First-principles data

1. BiSb₃O₈ in C2, monoclinic: r²SCAN+D3(BJ)-ATM (remark: doubtful: it includes the strain energy of another functional's geometry) enthalpy of mixing ΔH_mix from the C2/c end members BiO₂ and SbO₂ -116.7 meV per atom